PBEsol predicts that Y3In2Ag (space group P-3m1) has a bulk elastic modulus of 68 GPa.
PET-OMAD-S (machine-learned potential) predicts that SrAuPtSi2 (space group I-4m2) has a wavenumber of the lowest-lying optical phonon at the Brillouin zone centre (negative if imaginary) of 62.44 cm⁻¹.
r²SCAN gives ordered K0.5Rb1.5In2PbSn (space group I4mm) a max. Γ phonon freq. (computed cell) of 137.2 cm⁻¹ and a ΔH_mix relative to Rb2In2PbSn (P4mm) and K2In2PbSn (P4mm) of 1.097 meV atom⁻¹.
PBEsol predicts that Ba2TlTaO6 (space group Fm-3m) (-1.6% uniaxial strain along [001]) has an energy relative to the unstrained structure of 2.234 meV atom⁻¹ and a σ_uniaxial (tensile > 0) of -3.048 GPa.
optB88-vdW predicts that CsLiTe (space group P4/nmm) has a harmonic average of the effective mass of holes over crystal directions of 0.730 m0.
rVV10 predicts that ordered GaTe0.25S0.75 (space group P3m1) (-2.25% (0001) biaxial strain) has an average volume per atom of 24 Å³/atom.
GFN1-xTB (tight binding) predicts that zinc-blende Si0.5Ge0.5 (ε_[001] = +2.4%, uniaxial) has a wavenumber of the lowest-lying optical phonon at the Brillouin zone centre (negative if imaginary) of 326.1 cm⁻¹.
r²SCAN predicts that BaPdAgCd (space group R3m) has a density of states within about 0.2 eV of the Fermi energy of 0.421 states/eV per atom, an average band velocity magnitude at EF of 6.277 10⁵ m/s, a free-carrier plasma energy averaged over all directions of 4.567 eV, a bare in-plane plasma frequency ωp,ab of 5.165 eV, a free-carrier plasma energy in the c direction of 3.038 eV and a ρ × λ (directional average) of 18.08 10⁻¹⁶ Ω m².
GFN1-xTB (tight binding) predicts that ordered Ga0.5Al0.5P (space group C2/m) (external pressure of 2 GPa) has an average volume per atom of 22 Å³/atom.
PBEsol predicts that PdNiGe2 (space group Pmc21) has a heat of formation of -0.4 eV atom⁻¹.
HSE06 predicts that Ga3AlN3P (space group R3m) has a theoretical minimum direct energy gap of 0.901 eV and a harmonic average of the effective mass of holes over crystal directions of 0.392 m0.
LDA gives YSH (space group P63/mmc) a theoretical minimum direct energy gap of 1.737 eV.
RPA@r2SCAN predicts that W2CrMo3 (space group Amm2) has a ΔH_mix relative to WCr2 (I4/mmm) and WMo2 (I4/mmm) of 10.71 meV atom⁻¹.
HSE06 gives Rb2ZrCl2I4 (space group C2/m) (+0.5% biaxial strain in the (001) plane) a theoretical minimum direct energy gap of 3.003 eV, an energy relative to the unstrained structure of 0.205 meV atom⁻¹ and a mean in-plane normal stress in the tension-positive convention of 0.085 GPa.
r²SCAN predicts that Ti2MoGa (space group P4/mmm) has a density of states within about 0.2 eV of the Fermi energy of 0.612 states/eV per atom, an average band velocity magnitude at EF of 3.864 10⁵ m/s, a free-carrier plasma energy averaged over all directions of 4.249 eV, a bare in-plane plasma frequency ωp,ab of 4.560 eV, a free-carrier plasma energy in the c direction of 3.545 eV and a ρ × λ (directional average) of 12.28 10⁻¹⁶ Ω m².
LDA gives CaAuAlSi2 (space group I-4m2) a density of states within about 0.2 eV of the Fermi energy of 0.240 states/eV per atom.